DFT results

| crystal | symmetry | system | functional | remark | result |
|---|---|---|---|---|---|
| ZnMnSi$_{2}$O$_{6}$ | C2/c | - | r2SCAN | - | formation energy -2.53 eV/atom |
| half-Heusler YNiSb | - | - | HSE06 | - | calculated band gap 0.45 eV |
| SrZr$_{5}$O$_{11}$ | P2$_{1}$/c | - | r2SCANh | - | static dielectric constant 17.8 |
| K$_{2}$VF$_{5}$ | P4/mmm | - | HSE06 with independent particles | - | Abbe number on HSE06's bands 74.7; electronic permittivity by independent particles on HSE06's bands 1.97; absorption coefficient at 193 nm on HSE06's bands 0.67 per μm |
| Ni$_{7}$Ge$_{4}$ | Imm2 | - | r2SCAN, harmonic | - | highest phonon at Γ without the LO shift by r2SCAN 332 cm⁻¹; most imaginary phonon (negative, or 0 if there is none) by r2SCAN -15 cm⁻¹; lowest optical phonon at Γ (negative if imaginary) by r2SCAN 72 cm⁻¹; top of the phonon spectrum by r2SCAN 340 cm⁻¹; lowest phonon among the waves that double the cell (negative if imaginary) by r2SCAN 22 cm⁻¹ |
| LaPd$_{2}$Te$_{2}$ | Pnma | - | r2SCAN, for the best-conducting or the mean polarisation | above a zero of ε1 at 1.11 eV that is too damped to count | energy of the lowest plasmon for the best-conducting or the mean polarisation 13.54 eV |
| Sb$_{3}$SiSe$_{6}$ | R3 | (10-1) face | r2SCAN | perhaps lowered by a distortion | surface energy 0.16 J/m2 |
| Ti$_{4}$Ta$_{2}$C$_{5}$ | C2/m | - | r2SCAN | - | spin polarisation of the current, negative for the minority spin 0.00 %; lowest plasma frequency of any direction 3.22 eV; highest plasma frequency of any direction 4.27 eV; resistivity times mean free path 16.7 10⁻¹⁶ Ω m²; resistivity times mean free path, along the best axis 12.6 10⁻¹⁶ Ω m²; resistivity times mean free path, along the worst axis 20.9 10⁻¹⁶ Ω m² |
| Ba$_{2}$GeSe | Cmcm | - | r2SCAN+rVV10 | - | density 5.06 g/cm³; energy above competing phases 40 meV/atom; cohesive energy 4.33 eV/atom; states at Fermi level 0.21 per eV per atom |
| Ba$_{3}$Ag$_{4}$Au$_{4}$ | Immm | (110) face | r2SCAN | - | surface energy 0.60 J/m2 |
| LiCaZn | C2/m | - | r2SCAN | - | reflectance at 58.4 nm by TDDFT 0.10 %; reflectance at 30.4 nm by TDDFT 0.50 %; depth of absorption at 58.4 nm by TDDFT 70.6 nm; depth of absorption at 30.4 nm by TDDFT 30.4 nm |
| MnPd$_{4}$Au$_{3}$ | I4/mmm | - | r2SCAN, from the optical spectrum | - | plasma energy of the free electrons 5.28 eV |